Q: What does HSE06 give for MgCdTe2 [P-3m1] (remark: doubtful)?
A: The theoretical minimum direct energy gap is 1.009 eV.

Task: estimate the r2SCAN result for trigonal Ga$_{2}$V$_{3}$HfC$_{2}$ [No. 156].
Answer: ΔH$_{f}$ -0.62 eV per atom

Q: What does PBEsol give for hexagonal TlBa$_{2}$PCl$_{2}$ [No. 187] ((0001)-plane biaxial strain: +3%)?
A: The average electron effective mass is 0.33 m_e.

Task: estimate the PBEsol+SOC result for hexagonal Fe$_{2}$Si (diiron silicide) [No. 189] (external pressure of 6 GPa).
Answer: density of electronic states g(E) within roughly 0.2 eV on either side of the Fermi level 0.875 states/eV per atom, highest spin moment of any atom 1.831 μB and largest magnitude of the atomic orbital moment μ$_{L}$ 0.055 μB

Task: estimate the HSE06 result for orthorhombic MoIrO$_{5}$ [No. 51] (remark: doubtful: it includes the strain energy of another functional's geometry).
Answer: ΔH$_{f}$ -1.19 eV per atom

Q: What does r2SCAN give for tetragonal Al$_{5}$FeHf [No. 123] ((110)-plane biaxial strain: -1.2%)?
A: The cell volume per atom is 15.6 Å3/atom.

Task: estimate the PBEsol result for Hf4Ag3AuCu16 [P-43m].
Answer: density of electronic states g(E) within roughly 0.4 eV on either side of the Fermi level 0.436 states/eV per atom

Task: estimate the PBEsol result for tetragonal NiPdPt$_{2}$Co$_{2}$ [No. 99] ((001)-plane biaxial strain: -1.5%).
Answer: ε$_{zz}$ (z normal to the (001) plane) 1.703 %

Q: What does r2SCAN give for orthorhombic IrUSi$_{2}$ [No. 71] (remark: doubtful)?
A: The G$_{H}$ is 75.67 GPa, the Young's modulus E in the Hill approximation is 194.4 GPa, the Hill-averaged Poisson ratio is 0.285, the longitudinal wave velocity of the polycrystalline aggregate is 4.722 km s⁻¹, the polycrystalline transverse sound velocity is 2.590 km s⁻¹ and the Debye temperature (elastic) is 328.6 K.

Task: estimate the PBEsol result for Ca2Ni3 [P-3m1].
Answer: ρ$_{calc}$ 3.922 g/cc, average nearest-neighbor distance ⟨d$_{NN}$⟩ 2.447 Å, lattice parameter a 3.978 Å, length of lattice vector c 7.916 Å and mean first-shell distance ⟨R⟩ for the Ca site 2.624 Å

Q: What does r2SCAN+D3(BJ) give for PtSn2V2S10 [P-3m1] (remark: doubtful: the average over energy may be far from the value at the Fermi level itself, and can even change the other way)?
A: The density of electronic states g(E) within roughly 0.4 eV on either side of the Fermi level is 0.342 states/eV per atom.

Task: estimate the PBEsol result for HfMn2AsP [P4/mmm].
Answer: cell volume per atom 13.6 Å3/atom